First-principles data

With LAK on r2SCAN geometries, we obtain for a Zn atom (neighbours O at 1.95, 2.02 and 2.02 Å; H at 1.60 Å; nearest metal Zn at 2.77 Å; 1.6 Å from the defect) at an O vacancy holding one H (charge +1; as H on metal; the missing O was bonded to 1 In and 2 Zn; nearest metals Zn at 1.8 Å, Zn at 1.9 Å, In at 2.4 Å, In at 3.4 Å and Zn at 3.5 Å) in amorphous In-Zn oxide (In:Zn = 1:1) (remark: such values missed their lab check; a learned potential made the glass) a quadrupole coupling C_Q of ⁶⁷Zn of -17.1 MHz and a field-gradient asymmetry η of 0.16.

Calculations on a Zn atom (bonded to 4 O at 1.91 to 2.16 Å) in amorphous Ga-Zn oxide (Ga:Zn = 1:2) (defect-free, quenched sample 4) with HSE06 on r2SCAN geometries (remark: such values missed their lab check; a learned potential made the glass) yield a quadrupole coupling C_Q of ⁶⁷Zn of -26.2 MHz.

With LAK on r2SCAN geometries, we obtain for a Zn atom (bonded to 4 O; 3.19 Å from the defect) at interstitial H (charge +1; as a hydroxyl; nearest metals Zn at 2.2 Å, Zn at 2.3 Å, Zn at 2.5 Å, Zn at 2.8 Å and Zn at 2.9 Å) in a-In-Zn-O (cation ratio In:Zn = 1:5) (remark: such values missed their lab check; a learned potential made the glass; the sign means little, as η is near 1) a quadrupole coupling C_Q of ⁶⁷Zn of 10.6 MHz.

Calculations on a Zn atom (bonded to 4 O at 1.93 to 2.00 Å) in amorphous In-Ga-Zn oxide (In:Ga:Zn = 1:3:6) (defect-free, quenched sample 7) with HSE06 on r2SCAN geometries (remark: such values missed their lab check; a learned potential made the glass) yield a quadrupole coupling C_Q of ⁶⁷Zn of -15.1 MHz.

Calculations on a Zn atom (bonded to 4 O at 1.95 to 2.09 Å) in amorphous Ga-Zn oxide (Ga:Zn = 2:1) (defect-free, quenched sample 7) with HSE06 on r2SCAN geometries (remark: such values missed their lab check; a learned potential made the glass) yield a quadrupole coupling C_Q of ⁶⁷Zn of 33.5 MHz.

Calculations on a Zn atom (bonded to 4 O; 3.92 Å from the defect) at an O vacancy holding two H (charge 0; as two H on metals; the missing O was bonded to 1 Ga and 3 Zn; nearest metals Zn at 1.6 Å, Ga at 2.0 Å, Zn at 2.2 Å, Zn at 2.3 Å and Ga at 3.3 Å) in amorphous Ga-Zn oxide (Ga:Zn = 1:5) with HSE06 on r2SCAN geometries (remark: such values missed their lab check; a learned potential made the glass; the sign means little, as η is near 1) yield a quadrupole coupling C_Q of ⁶⁷Zn of -13.3 MHz.

Calculations on a Zn atom (bonded to 6 O; to 4 O without the defect; 3.74 Å from the defect) at an O vacancy with one H 3.2 Å away (charge -1; as H on metal; the missing O was bonded to 4 Zn; the metals nearest to the vacant site are Zn at 1.5 Å, Zn at 1.6 Å, Zn at 2.0 Å, Zn at 2.7 Å and Zn at 3.2 Å) in a-In-Zn-O (cation ratio In:Zn = 1:3) with DFT-r2SCAN (remark: such values missed their lab check; a learned potential made the glass; it may ionize in a larger cell; metals trap two of the electrons, and in HSE06 such forms are almost never as stable as charge +1) yield a quadrupole coupling C_Q of ⁶⁷Zn of -4.4 MHz and a field-gradient asymmetry η of 0.46.

With LAK on r2SCAN geometries, we obtain for a Zn atom (bonded to 5 O; 3.51 Å from the defect) at interstitial H (charge -1; as H on metal; nearest metals Zn at 1.6 Å, In at 1.8 Å, Zn at 2.3 Å, Zn at 3.3 Å and In at 3.4 Å) in a-In-Zn-O (cation ratio In:Zn = 1:2) (remark: such values missed their lab check; a learned potential made the glass; usually not the lowest form at this charge) a quadrupole coupling C_Q of ⁶⁷Zn of -18.4 MHz.

Calculations on a Zn atom (bonded to 4 O; 3.14 Å from the defect) at interstitial H (charge -1; as H on metal; nearest metals Zn at 2.0 Å, In at 2.0 Å, Zn at 2.0 Å, Zn at 2.3 Å and Zn at 3.1 Å) in amorphous In-Zn oxide (In:Zn = 2:1) with HSE06 on r2SCAN geometries (remark: such values missed their lab check; a learned potential made the glass; it may ionize in a larger cell; usually not the lowest form at this charge; the sign means little, as η is near 1) yield a quadrupole coupling C_Q of ⁶⁷Zn of 10.5 MHz.

Calculations on a Zn atom (bonded to 4 O; 3.75 Å from the defect) at interstitial H (charge +1; as a hydroxyl; nearest metals Ga at 2.4 Å, Ga at 2.6 Å, Ga at 2.8 Å, In at 3.1 Å and Zn at 3.1 Å) in amorphous In-Ga-Zn oxide (In:Ga:Zn = 2:1:1) with HSE06 on r2SCAN geometries (remark: such values missed their lab check; a learned potential made the glass) yield a quadrupole coupling C_Q of ⁶⁷Zn of 29.8 MHz.

Calculations on a Zn atom (bonded to 3 O; 2.55 Å from the defect) at interstitial H (charge -1; as a hydroxyl; nearest metals Zn at 2.5 Å, Zn at 2.6 Å, Ga at 2.6 Å, Zn at 2.7 Å and Zn at 3.0 Å) in a-In–Ga–Zn–O with cation ratio In:Ga:Zn = 5:1:6 with LAK on r2SCAN geometries (remark: such values missed their lab check; a learned potential made the glass; it may ionize in a larger cell; metals trap two of the electrons, and in HSE06 such forms are almost never as stable as charge +1; includes a lasting rearrangement of the glass) yield a quadrupole coupling C_Q of ⁶⁷Zn of -13.5 MHz.

Calculations on a Zn atom (bonded to 4 O; 3.48 Å from the defect) at an O vacancy holding one H (charge +1; as H on metal; the missing O was bonded to 1 In, 1 Ga and 2 Zn; nearest metals Zn at 1.8 Å, Zn at 1.9 Å, In at 2.2 Å, Ga at 2.3 Å and Zn at 3.4 Å) in a-In–Ga–Zn–O with cation ratio In:Ga:Zn = 2:1:3 with LAK on r2SCAN geometries (remark: such values missed their lab check; a learned potential made the glass) yield a quadrupole coupling C_Q of ⁶⁷Zn of 17.0 MHz.